Simulation summary

When Ti4ZnPN2 in P-6m2, No. 187 is calculated with r2SCAN, the density of electronic states at εF is 0.38 per eV per atom. We ran r2SCAN on Sr3Au4In in Immm and found that its density of electronic states at εF is 0.47 per eV per atom. When Zr2RhAu in Amm2, No. 38 is calculated with r2SCAN, the density of electronic states at εF is 0.66 per eV per atom. We ran r2SCAN on Ca5Ag in Pnma, No. 62 and found that its density of electronic states at εF is 0.99 per eV per atom. We ran r2SCAN on Zr2Ti2GaC3 in P6_3/mmc, No. 194 and found that its density of electronic states at εF is 0.20 per eV per atom. When Mn6RhPt in P4/mmm, No. 123 is calculated with r2SCAN, the density of electronic states at εF is 0.38 per eV per atom. When La12SnSi6 in Im-3, No. 204 is calculated with r2SCAN, the density of electronic states at εF is 0.59 per eV per atom. When YNi4Cu8 in I4/mmm is calculated with r2SCAN, the density of electronic states at εF is 0.48 per eV per atom. When Ba2GaSn6 in Fm-3m, No. 225 is calculated with r2SCAN, the density of electronic states at εF is 0.40 per eV per atom. We ran r2SCAN on Ag2Bi in Fd-3m, No. 227 and found that its density of electronic states at εF is 0.29 per eV per atom. When Ta3Ir4Zn in P4/mmm, No. 123 is calculated with r2SCAN, the density of electronic states at εF is 0.73 per eV per atom. When PbAm2O2 in I4/mmm is calculated with r2SCAN, the density of electronic states at εF is 0.77 per eV per atom.